First-principles data

DFT (PBEsol) gives a neutral Ge vacancy defect (site 2 of 3) in trigonal SnGe3Si8 [P3m1, trigonal] (36-atom simulation cell) an average nearest-neighbor outward relaxation at the defect site of -0.411 Å and a maximum change in position of a host atom of 0.647 Å.
DFT (PBE) predicts that a neutral As-on-In antisite (next to 3 As and 1 P) in InGaPAs [P1] (24-atom cell) has an average nearest-neighbor outward relaxation at the defect site of -0.018 Å and a maximum change in position of a host atom of 0.057 Å.
DFT (PBEsol) gives a neutral La vacancy in La2BiO2 [I4/mmm] (25-atom cell) an average nearest-neighbor outward relaxation at the defect site of 0.172 Å and a maximum change in position of a host atom of 0.423 Å.
r2SCAN meta-GGA gives a neutral Sr vacancy defect in trigonal SrAlGeH [P3m1, trigonal] (36-atom simulation cell) an average nearest-neighbor outward relaxation at the defect site of 0.010 Å and a maximum change in position of a host atom of 0.137 Å.
r2SCAN meta-GGA gives a neutral Ga vacancy defect (site 2 of 2) in rhombohedral ScInGa2O6 [R3, rhombohedral] (40-atom simulation cell) an average nearest-neighbor outward relaxation at the defect site of 0.207 Å and a maximum change in position of a host atom of 0.313 Å.
DFT (PBEsol) predicts that neutral Ca on the Cu site in tetragonal CaCuO2 [P4/mmm, tetragonal] (32-atom simulation cell) has an average nearest-neighbor outward relaxation at the defect site of 0.101 Å and a maximum change in position of a host atom of 0.198 Å.
r2SCAN meta-GGA gives neutral Ga on the Se site (3-fold site) in lacunar spinel GaTa4Se8 (26-atom simulation cell) an average nearest-neighbor outward relaxation at the defect site of -0.212 Å and a maximum change in position of a host atom of 0.258 Å.
DFT (PBE) predicts that a neutral In vacancy defect (site 4 of 4) in monoclinic ordered In0.8Ga0.2P [Cm, monoclinic] (30-atom simulation cell) has an average nearest-neighbor outward relaxation at the defect site of -0.223 Å and a maximum change in position of a host atom of 0.254 Å.
DFT (PBEsol) gives neutral P on the Al site (next to 1 As and 3 Sb) in trigonal Al6As2PSb3 [P31m, trigonal] (36-atom simulation cell) an average nearest-neighbor outward relaxation at the defect site of 0.030 Å and a maximum change in position of a host atom of 0.090 Å.
DFT (PBE) predicts that a neutral Pb vacancy in PbGe [F-43m] (32-atom cell) has an average nearest-neighbor outward relaxation at the defect site of -0.930 Å and a maximum change in position of a host atom of 3.145 Å.
DFT (PBEsol) gives a neutral Si vacancy defect in rhombohedral LaPt2Si [R-3m, rhombohedral] (32-atom simulation cell) an average nearest-neighbor outward relaxation at the defect site of 0.003 Å and a maximum change in position of a host atom of 0.119 Å.
DFT (PBEsol) predicts that a neutral N vacancy defect in orthorhombic Nb2CN [Pmm2, orthorhombic] (32-atom simulation cell) has an average nearest-neighbor outward relaxation at the defect site of 0.033 Å and a maximum change in position of a host atom of 0.036 Å.
DFT (PBEsol) gives a neutral Nb vacancy in TaNbC2 [Pmma] (32-atom cell) an average nearest-neighbor outward relaxation at the defect site of 0.011 Å and a maximum change in position of a host atom of 0.084 Å.
DFT (PBEsol) gives a neutral Mn vacancy in Mn2V2O7 [C2/m] (33-atom cell) an average nearest-neighbor outward relaxation at the defect site of 0.358 Å and a maximum change in position of a host atom of 0.644 Å.
DFT (PBE) predicts that a neutral Si vacancy defect (site 2 of 2) in tetragonal ordered Hf0.5Zr0.5SiO4 [I-4m2, tetragonal] (36-atom simulation cell) has an average nearest-neighbor outward relaxation at the defect site of 0.076 Å and a maximum change in position of a host atom of 0.112 Å.
r2SCAN meta-GGA predicts that a neutral Sc vacancy defect in rhombohedral ordered Sc0.5Al0.5N [R3m, rhombohedral] (28-atom simulation cell) has an average nearest-neighbor outward relaxation at the defect site of 0.097 Å and a maximum change in position of a host atom of 0.249 Å.
DFT (PBEsol) gives a neutral Sn vacancy defect in monoclinic SnGe4Si [C2, monoclinic] (24-atom simulation cell) an average nearest-neighbor outward relaxation at the defect site of -0.165 Å and a maximum change in position of a host atom of 0.619 Å.
PBE+D3(BJ) gives neutral S on the W site in hexagonal WTaS2Se2 [P-6m2, hexagonal] (24-atom simulation cell) an average nearest-neighbor outward relaxation at the defect site of 0.060 Å and a maximum change in position of a host atom of 0.081 Å.
r2SCAN meta-GGA predicts that a neutral Ge-on-C antisite in Ge2Si5C [I-4] (32-atom cell) has an average nearest-neighbor outward relaxation at the defect site of 0.342 Å and a maximum change in position of a host atom of 0.342 Å.
r2SCAN meta-GGA predicts that a neutral Hf vacancy defect (6-fold site) in tetragonal Hf3Ge2 [P4/mbm, tetragonal] (30-atom simulation cell) has an average nearest-neighbor outward relaxation at the defect site of -0.052 Å and a maximum change in position of a host atom of 0.121 Å.
rev-vdW-DF2 gives a neutral W vacancy defect in hexagonal ordered Mo0.5W0.5Se2 [P-6m2, hexagonal] (24-atom simulation cell) an average nearest-neighbor outward relaxation at the defect site of -0.023 Å and a maximum change in position of a host atom of 0.066 Å.
r2SCAN meta-GGA predicts that a neutral Nb vacancy in A15 Nb3Pt [Pm-3n] (32-atom cell) has an average nearest-neighbor outward relaxation at the defect site of -0.029 Å and a maximum change in position of a host atom of 0.096 Å.
DFT (PBE) gives a neutral C vacancy defect (site 2 of 2) in orthorhombic Nb4C3N [Fmm2, orthorhombic] (24-atom simulation cell) an average nearest-neighbor outward relaxation at the defect site of 0.045 Å and a maximum change in position of a host atom of 0.046 Å.
DFT (PBEsol) gives neutral Al on the W site (next to 8 Al and 4 Ni) in tetragonal W2NiAl5 [P4/mmm, tetragonal] (32-atom simulation cell) an average nearest-neighbor outward relaxation at the defect site of -0.014 Å and a maximum change in position of a host atom of 0.127 Å.
PBE+D3(BJ) predicts that a neutral Se vacancy defect in rhombohedral MnBi2Se2Te2 [R-3m, rhombohedral] (28-atom simulation cell) has an average nearest-neighbor outward relaxation at the defect site of -0.017 Å and a maximum change in position of a host atom of 0.184 Å.
DFT (PBEsol) gives a neutral Zn-on-Cd antisite (site 1 of 3) in Cd3Zn5S4Se4 [P1] (32-atom cell) an average nearest-neighbor outward relaxation at the defect site of -0.140 Å and a maximum change in position of a host atom of 0.161 Å.
r²SCAN+D3(BJ) predicts that a neutral S vacancy (site 2 of 6) in WMo3S6Se2 [Cm] (24-atom cell) has an average nearest-neighbor outward relaxation at the defect site of -0.033 Å and a maximum change in position of a host atom of 0.059 Å.
DFT (PBE) gives neutral As on the Ca site in trigonal CaInAl2As [P3m1, trigonal] (30-atom simulation cell) an average nearest-neighbor outward relaxation at the defect site of -0.118 Å and a maximum change in position of a host atom of 0.268 Å.
DFT (PBEsol) predicts that a neutral Y vacancy in LaYAl2O6 [R32] (40-atom cell) has an average nearest-neighbor outward relaxation at the defect site of 0.239 Å and a maximum change in position of a host atom of 0.239 Å.
r2SCAN meta-GGA gives a neutral C vacancy defect (site 4 of 6) in trigonal HfSiC2 [P3m1, trigonal] (36-atom simulation cell) an average nearest-neighbor outward relaxation at the defect site of -0.068 Å and a maximum change in position of a host atom of 0.087 Å.
DFT (PBEsol) predicts that a neutral Y vacancy defect in tetragonal Y2PCl3 [P4/mmm, tetragonal] (24-atom simulation cell) has an average nearest-neighbor outward relaxation at the defect site of 0.062 Å and a maximum change in position of a host atom of 0.098 Å.
DFT (PBE) predicts that a neutral Al vacancy defect (site 3 of 3) in orthorhombic Ga3Al3NAs5 [Pmm2, orthorhombic] (24-atom simulation cell) has an average nearest-neighbor outward relaxation at the defect site of -0.146 Å and a maximum change in position of a host atom of 0.194 Å.